First-principles data

Calculations on trigonal SnS₂(0001)/hexagonal GaS(0001) with r²SCAN+rVV10 with HSE06 band edges yield an E_v(film) - E_v(substrate) of -1.13 eV and an E_c(film) - E_c(substrate) of -1.13 eV. Calculations on cubic MgS(100)/tetragonal BaO₂(001) with r²SCAN+rVV10 with HSE06 band edges yield an E_v(film) - E_v(substrate) of 1.21 eV and an E_c(film) - E_c(substrate) of 1.18 eV.